DFT results

r²SCAN gives an O atom (bonded to 1 Ga and 2 Zn; 3.60 Å from the defect) at interstitial H (charge +1; as a hydroxyl; nearest metals Ga at 2.5 Å, Ga at 2.6 Å, Ga at 2.7 Å, In at 2.8 Å and Zn at 2.8 Å) in amorphous InGaZnO4 quenched at 270 K/ps (remark: not checked against measurements; a learned potential made the glass; without the cell's charged background, about 0.2 eV higher per unit of positive charge; with the core hole its sign may differ) an initial-state O 1s binding energy relative to the average for oxygen in the defect-free film of 0.09 eV and an initial-state O 1s core-level shift (CLS) from the same atom's binding energy in the pristine structure of 0.07 eV. scalar-relativistic r2SCAN gives a two-atom system of uncharged Cu and Ag in free space (positive sign corresponds to δ+ on Ag, lowest electronic state obtained) a μ(R = 2.2 Å) of 0.40 D. r2SCAN-D4/SMD//B3LYP-D4 with 12 explicit outer waters gives the aqueous half-reaction [Pt(OH)2(H2O)4]²⁺ + 2 e⁻ ⇌ [Pt(OH)2(H2O)2] + 2 H2O (remark: the method's mean absolute error on like measurements is 0.30 V) an E°_red (vs. SHE) of 0.63 V. HSE06 gives Gd,Sc-codoped polar orthorhombic (Pca2_1) Hf0.5Zr0.5O2 with Gd on 3.12% and Sc on 3.12% of the cation sites and compensating vacancies on 1.56% of the O sites (fully relaxed (zero stress), one Hf15Zr15GdScO63 SQS realization, single ferroelectric domain, Voigt axes 1 ∥ long lattice vector and 3 ∥ P counted from fluorite) (remark: not checked against measurements) a d33 of -1.5 pm/V, a d31 of -3.1 pm/V, a d32 of -2.4 pm/V, a d15 of -3.0 pm/V, a d24 of 6.3 pm/V and an effective piezoelectric coefficient d33,f of a clamped film along c of -3.06 pm/V. HSE06 predicts that a pair made of a substitutional magnesium impurity at the zinc site and a vacancy on the zinc sublattice (Mg_Zn–V_Zn) in wurtzite zinc(II) oxide (charge -1, spin 1/2, about Cs symmetry, nucleus: Zn with 4 O at 1.92 to 2.01 Å, 2.01 Å from the atom with the most spin) has a ⁶⁷Zn electric quadrupole coupling e²qQ/h of 16.8 MHz, an EFG asymmetry parameter η of 0.24, a net spin within the atom's Voronoi cell of 0.007 electrons, a PAW-sphere s spin population of the atom of -0.004 electrons, a PAW-sphere p spin population of the atom of -0.007 electrons and a d-orbital spin population in the atom's PAW sphere of 0.019 electrons. scalar-relativistic Hartree-Fock gives a two-atom system of uncharged H and Sn in free space (lowest state found, head-on (180° c.m. scattering), c.m. energies) (remark: not checked against measurements) a minimum approach distance at an energy of 1 eV of 1.291 Å, a minimum approach distance at an energy of 3 eV of 1.192 Å, a minimum approach distance at an energy of 10 eV of 1.005 Å, a minimum approach distance at an energy of 30 eV of 0.773 Å, a minimum approach distance at an energy of 100 eV of 0.528 Å and a minimum approach distance at an energy of 300 eV of 0.3551 Å. r2SCAN+rVV10 gives Pca2_1 ZrO2:Si with 3.12% Si on the cation sublattice and 1.56% uncompensated O vacancies on the O sublattice (cell and ions relaxed to zero stress, single Zr31SiO63 SQS cell) (remark: not checked against measurements) a mean static dielectric constant at fixed strain of 25.8, an average ion-clamped dielectric constant ε_∞ of 5.27, a static dielectric constant along the long a axis at fixed strain of 21.7, an ε_b at fixed strain (static) of 28.5 and a static dielectric constant along the polar c axis at fixed strain of 27.3. scalar-relativistic r2SCAN predicts that a two-atom system of uncharged Co and As in free space (lowest electronic state found, unrestricted calculation) has a number of unpaired electrons (n_α − n_β) at r = 0.6 Å of 2, a number of unpaired electrons (n_α − n_β) at r = 0.7 Å of 2, a number of unpaired electrons (n_α − n_β) at r = 0.8 Å of 0.00, a number of unpaired electrons (n_α − n_β) at r = 0.9 Å of 2, a number of unpaired electrons (n_α − n_β) at r = 1.1 Å of 2 and a number of unpaired electrons (n_α − n_β) at r = 1.2 Å of 2. r²SCAN gives Si on Hf's site next to Y on Hf's site in monoclinic HfO2 in P21/c (charge -1, C1 symmetry, local vibrational mode: the 2nd highest of 3, mainly a stretch of O-Si) (remark: its lab check passed, but had no case like this; the structure may be metastable in r2SCAN) a ν_harm of 908 1/cm, a harmonic LVM frequency ω with ³⁰Si instead of ²⁸Si as the defect Si atom of 901 1/cm and a harmonic frequency ω with an O atom 1.64 Å away from the defect's Si labeled as ¹⁸O instead of ¹⁶O of 881 1/cm. rev-vdW-DF2 predicts that a substitutional Ti impurity at a lattice site 4.6 Å beneath the (100) surface of Mo has a perpendicular height of titanium measured from the outermost atoms of the clean surface of -4.60 Å, a deviation of the titanium atom from the regular lattice position of 0.00 Å, a nearest Ti–Mo separation of 2.72 Å, a Bader net atomic charge Q(Ti) of 1.04 e and a maximum displacement of the host atoms of 0.02 Å. B2GP-PLYP-D3(BJ)//ωB97X-D3(BJ) predicts that the gas-phase ion-pair formation e⁻ + Ge(NHMe)(NEtMe) → Ge(NHMe)⁻ + NEtMe⁺ (rearranged) + e⁻ (remark: not checked against measurements; a ground state's spin is unsure) has a reaction threshold energy from thermochemistry at 0 K of 8.09 eV. PBEsol on rescaled r2SCAN geometries gives a chlorine interstitial (Cl_i) in cubic ScAl in Pm-3m, cubic (1 bar Cl2 atmosphere, in the absence of compound formation) (remark: not checked against measurements) a log₁₀ c_eq (dissolved Cl atoms per host atom, T = 100 °C) of -14.7, a log₁₀ c_eq (dissolved Cl atoms per host atom, T = 400 °C) of -10.2 and a log₁₀ c_eq (dissolved Cl atoms per host atom, T = 800 °C) of -8.1. rev-vdW-DF2 predicts that atomic H adsorbed on Al/Ni-terminated NiAl(110) precovered with 3.7 (Cp) per nm² (1.64 nm² surface supercell) has a shortest H–Ni bond length between adsorbate and surface of 1.70 Å and a shortest H–Al bond length between adsorbate and surface of 1.95 Å. rev-vdW-DF2 gives the dissociation of adsorbed CH2C(CH2)NH2 into adsorbed CH2C(CH2)NH and H on Cu(111) a breaking N-H bond distance at the TS of 1.66 Å, a modulus of the imaginary harmonic frequency of the transition structure on a rigid slab of 1028 1/cm, a Q_ads^TS (Bader, net) of -0.51 e and a ΔZPE‡ (forward) of -0.24 eV. r2SCAN+rVV10 gives cerium-doped ZrO2, monoclinic P21/c polymorph, 6.25% cation-site doping (coherent with the (001) plane of the polar phase at -2% biaxial strain, in its own most stable orientation, one SQS supercell (Zr30Ce2O64)) a density ρ of 6.082 g/cm3 and an effective polar phonon wavenumber of 359 1/cm. RPBE ΔSCF on r2SCAN+rVV10 geometries gives a Cl atom (bonded to Si of the surface) of reacted ClF3 (split into Cl (on Si) and 3 × F (on Si)) on bare CoSi2(111), ending in a Si-Co-Si trilayer (coverage 0.91 per nm²) (remark: not checked against measurements; other products may be lower) a chlorine 2p3/2 core-electron binding energy shift (ΔCEBE) from Cl bonded to 3 F in gaseous ClF3, after addition of the work function of the surface without adsorbate of -8.79 eV. B2GP-PLYP-D3(BJ)//ωB97X-D3(BJ) gives the gas-phase dissociation TeO2F → TeOF + O (remark: not checked against measurements) a D_0 of 2.39 eV. RPBE//rev-vdW-DF2 gives CH2(ads) → CH(ads) + H(ads) on IrAl(110) with mixed Al/Ir termination (remark: not checked against measurements) a ΔE_rxn (species adsorbed separately) of -0.16 eV. r2SCAN+rVV10 with HSE06 band edges predicts that a substitutional barium impurity at the tungsten site (Ba_W) in tungstenite (tungsten disulphide) in P6_3/mmc, hexagonal (remark: not converged with the cell's size; such peaks were too low in GaN) has a vertical emission energy for radiative electron capture by the 0 state of 1.02 eV. ωB97X-D3(BJ) predicts that a reaction intermediate of ZnCl2 + BH3 → ZnHCl + BH2Cl (ligand exchange, gas phase) (singlet spin state, old bonds retained alongside the new) has a relative entropy at 298 K and 1 bar (vs. separated reactants) of -116.7 J/(mol K), a Zn···B separation in the additional bonding contact between the reactants of 2.37 Å, a Mayer bond order of the additional Zn–B bond between the two reactants of 0.18 and a Hirshfeld charge of the first reactant fragment of 0.20 e. optB88-vdW//rev-vdW-DF2 predicts that BN* + * → B* + N* on Al/Sc-terminated Al3Sc(111), with * a surface site (remark: the same calculation in rev-vdW-DF2 missed its lab check; the surface itself rearranges) has an activation energy from the adsorbed reactant of 1.23 eV. rev-vdW-DF2//r2SCAN+rVV10 gives the reaction O-H* + Ru(tmm)(CO)3 → O-Ru(CO)3(tmm·H)* (Ru(tmm)(CO)3 = tricarbonyl(trimethylenemethane)ruthenium) at a full inhibitor layer of butylphosphonic acid (bound by BuPO3H2 + OH* → PC4H10O3* + H2O; 3.4 per nm²) on a-TiO2 with an OH site density of 4.1 sites/nm² (1.46 nm² surface unit cell) (remark: not checked against measurements; from a constrained structure, not a true saddle; one patch of a glass that a learned potential made) an E_TS − E(separated reactants) of 5.37 eV, an activation barrier relative to the adsorbed state of 6.01 eV and a shift of the transition-state energy by the inhibitor, inhibited less uninhibited surface, each at its best site of 5.01 eV. ωB97X-D3(BJ) predicts that the TS for the gas-phase reaction of WCl5 with SiH(OSiH3)3 to give WHCl4 and SiCl(OSiH3)3 (doublet path; second reactant: a molecular model of a hydride; surface modeled: silica) has a length of the forming Si–Cl bond of 2.36 Å and a Mayer bond index for the forming Si-Cl bond of 0.61. B3LYP-D4/C-PCM with no outer waters predicts that aqueous [Al(C7H5O2)(H2O)5]²⁺ (octahedral, singlet, ligand bound by 1 carboxyl O; ligand, in any protonation state: benzoate) has a max. harmonic vib. freq. of 3807 1/cm.